First-principles data

Hf2HF [No. 115], at 6 GPa
functional: PBE
electronic DOS in a window of about ±0.2 eV centered on the Fermi energy: 0.477 states/eV per atom
Fermi velocity averaged over the Fermi surface: 3.576 10⁵ m/s

TiNbV2N4 [P3m1], -1.5% biaxial strain in the (0001) plane
functional: PBEsol
calculated band-gap energy: 0.00 eV

Pb2TiNbO6 [No. 123], -4.5% uniaxial strain along [110]
functional: PW91
cell volume per atom: 13.0 A^3/atom

Ge3SSeTe [No. 8], +2.4% uniaxial strain along [001]
functional: PET-OMAD-S (machine-learned potential)
cell volume per atom: 23.4 A^3/atom

Ba2Cr2SiO7 [No. 4]
functional: PBE+U
length of lattice vector a: 5.580 Å
b: 8.267 Å
unit-cell parameter c: 8.507 Å
conventional-cell β: 91.40 deg

Cs2FBr [No. 127]
functional: SevenNet-0 (machine-learned potential)
remark: without LO-TO splitting
top zone-centre optical mode: 188 1/cm

Li4CuNiO4 [No. 41]
functional: r²SCAN
maximum atom-resolved spin moment: 1.790 μ_B

In2GaSeS3 [P3m1]
functional: LDA
electronic DOS in a window of about ±0.2 eV centered on the Fermi energy: 0.423 states/eV per atom

Zn2CdO3 [No. 36], +1% biaxial strain in the (001) plane
functional: PBE
cell volume per atom: 13.8 A^3/atom

ordered Ge0.5Si0.5O2 [No. 47]
functional: PBE
enthalpy of formation: -2.07 eV atom⁻¹

Al3B3N5As [No. 156], on the lattice of Ga3B3N5As
functional: rSCAN
remark: doubtful
electronic DOS in a window of about ±0.4 eV centered on the Fermi energy: 0.071 states/eV per atom

alpha-NaOH [No. 63], -1% uniaxial strain along [100]
functional: HSEsol
calculated band-gap energy: 4.42 eV

GaAl2P3 [No. 156], -2.4% biaxial strain in the (0001) plane
functional: r²SCAN
ε_s: 9.9

tetrataenite (NiFe), +1% biaxial strain in the (001) plane
functional: EAM (force field)
lowest optical phonon frequency at Γ (imaginary shown as negative): 204.8 1/cm

ordered Mg0.5Zn0.5Te [No. 115]
functional: LDA
conduction-band effective mass: 0.11 m_0

Au4In3Sn [No. 25], -2.4% uniaxial strain along [001]
functional: PBE
remark: doubtful
ΔE vs. the undeformed cell: 2.084 meV atom⁻¹